## NiMoF6 (R-3)
r2SCAN+rVV10 results
remark: doubtful
CBM effective mass: 7.64 m_0

## rhombohedral scandium indium aluminum nitride (Sc2InAlN4) (R3m, No. 160)
TASK results
CBM effective mass: 0.51 m_0